Computed values

Q: What does PBEsol on r²SCAN geometries give for Ag on W's site in amorphous W2N (mean over sites) (remark: not checked against measurements; a learned potential made the glass; only 1 site gave a value; sites were chosen for an easy hop of the host's atom)?
A: The vacancy-hop activation energy relative to W self-diffusion (migration barrier difference minus binding energy) is -1.33 eV.

Task: estimate the PBEsol on r²SCAN geometries result for Y at an W site in a-W<sub>50</sub>Si<sub>20</sub>N<sub>30</sub> (mean of the per-site values) (remark: not checked against measurements; a learned potential made the glass; some hops end in hardly any well; some hops differ from the host atom's; only 2 sites gave a value; sites were chosen for an easy hop of the host's atom).
Answer: vacancy-hop activation energy relative to W self-diffusion (migration barrier difference minus binding energy) -0.75 eV

Task: estimate the PBEsol on r²SCAN geometries result for Au at an W site in a-Ni<sub>55</sub>W<sub>45</sub> (mean of the per-site values) (remark: the same calculation in r2SCAN missed its lab check; a learned potential made the glass; only 1 site gave a value; sites were chosen for an easy hop of the host's atom).
Answer: vacancy-hop activation energy relative to W self-diffusion (migration barrier difference minus binding energy) -0.82 eV